Computed values

Task: estimate the transition-state theory on r²SCAN+rVV10 result for MoO2Cl2 adsorbed on a full inhibitor layer of butyl(dimethylamino)dimethylsilane (bound by SiMe2(nBu)(NMe2) + H* → SiC6H15* + C2H7N; 2.1 per nm²) on a-SiO2 with an OH site density of 4.1 sites/nm² (A = 1.45 nm², P = 10 Pa) (remark: not checked against measurements; one patch of a glass that a learned potential made; the slab has a lower form; with estimated vibrations).
Answer: log10 of the equilibrium fractional coverage by the intact molecule at 400 °C, ignoring reactions -9.4